| Crystal | Symmetry | Method | Formation enthalpy [eV per atom] |
|---|---|---|---|
| tetragonal LiGeBS4 | I-4 | r²SCAN | -0.70 |
| Zr3IrAu2Al3 | P-62m | r²SCAN | -0.86 |
| monoclinic LaMg11Pt | C2/m | r²SCAN | -0.23 |
| rhombohedral Ge3As2Te6 | R-3m | r2SCAN+rVV10 | -0.01 |